L12 TiCo3 in Pm-3m, (111) surface, 4.1 Å film / GGA-PBEsol (remark: doubtful) / surface energy: 2.59 J/m²
AgCu₂Al₃(100) slab in C2, 4.5 Å film / GGA-PBEsol / surface energy: 0.80 J/m²
monoclinic ZrO2 in P21/c, (010) surface, 10.5 Å film / rigid-ion Morse (force field) / surface energy: 3.87 J/m²; vs observed: ZrO2 (monoclinic, P21/c): mean surface energy = 1.9 J/m² (surface enthalpy, derived from experimental data)
α-CdSO₄(100) slab, 16.4 Å film / r2SCAN+D4 (remark: doubtful: it includes the strain energy of another functional's geometry) / surface energy: 0.58 J/m²
Lu₂In₃N₅(010) slab in Immm, 9.5 Å film / LDA (remark: doubtful: it includes the strain energy of another functional's geometry) / surface energy: 1.18 J/m²
PtSn₄(001) slab in Ccce, 13.1 Å film / WC (remark: doubtful: it includes the strain energy of another functional's geometry) / surface energy: 0.85 J/m²
β-MgPd₃(111) slab, 9.0 Å film / GGA-PBEsol / surface energy: 1.45 J/m²
BeNi₃Al₂(010) slab in Cmmm, 6.0 Å film / MACE-MPA-0 (machine-learned potential) / surface energy: 1.50 J/m²
tetragonal LaOCl in P4/nmm, (100) surface, 6.1 Å film / MACE-MPA-0 (machine-learned potential) / surface energy: 0.78 J/m²
Ag₃O₄(010) slab in P2₁/c, 4.6 Å film / CHGNet 0.3.0 (machine-learned potential) / surface energy: 0.60 J/m²
NbNi3 in Pmmn, (100) surface, 6.3 Å film / r2SCAN+rVV10 (remark: doubtful: it includes the strain energy of another functional's geometry) / surface energy: 2.63 J/m²
LaNi₂Si₂(100) slab in I4/mmm, 6.1 Å film / r²SCAN (remark: doubtful: it includes the strain energy of another functional's geometry) / surface energy: 1.51 J/m²